clean monoclinic ZrO2(-111) slab, surface Zr atom (bonded to H and 6 O; 0.8 Å below the adsorbate-free surface's top heavy atom) beside reacted SiH4 (split into SiH3 (on O) and H (on Zr)), coverage 0.75 per nm² / r2SCAN ΔSCF on r2SCAN+rVV10 geometries (remark: its lab check passed, but had no case like this; other products may be lower; less sure for a transition metal in a compound) / XPS chemical shift of Zr 3d5/2 from the substrate component: -0.53 eV / initial-state component of the Zr 3d5/2 binding energy shift with respect to the substrate line: -0.58 eV / Zr 3d5/2 XPS shift due to final-state effects, measured from the substrate's own peak: 0.05 eV